1. ferroelectric orthorhombic hafnia, As incorporated on the O sublattice, 4a site, nearest neighbours 3 Hf + 1 O, d_avg = 2.21 Å: DFT-r2SCAN nearest-neighbour As–Hf distance, charge state 0 2.41 Å, As dopant offset from the lattice site at q = 0 0.45 Å, nearest-neighbour As–Hf distance, charge state -1 2.46 Å, As dopant offset from the lattice site at q = -1 0.50 Å